Computed values

Ti<sub>3</sub>TaW<sub>4</sub> in Cmm2 was studied in optB88-vdW (remark: doubtful: it includes the strain energy of another functional's geometry), where its enthalpy of formation equals -0.01 eV/atom. Within HSE06, ordered In<sub>0.6</sub>Al<sub>0.1</sub>Ga<sub>0.3</sub>P in C2 is found to have a mixing energy relative to In<sub>3</sub>Ga<sub>2</sub>P<sub>5</sub> and In<sub>3</sub>Al<sub>2</sub>P<sub>5</sub> in the I-4m2 structure of 0.563 meV per atom. Ga at the Au position (Ga<sub>Au</sub>) in Ba<sub>2</sub>LaAu in P4mm (1 out of 8) was studied in HSE06, where its substitution energy equals 0.46 eV. HfPdNiAl in P6<sub>3</sub>mc was studied in r2SCAN+rVV10, where its enthalpy of formation equals -0.72 eV/atom.